First-principles data

the reaction CH3OH* → CH2OH* + H* on Ir(111) precovered with 9.7 O per nm², 1.03 nm² cell by RPBE//rev-vdW-DF2 (remark: the layer rearranges into a higher form than its reference, and a lower one may exist; the barrier may be too high, as the path starts above the reactants' lowest state; the search may have missed a lower arrangement of the layer) → E_a,rev (from separately adsorbed products) 0.58 eV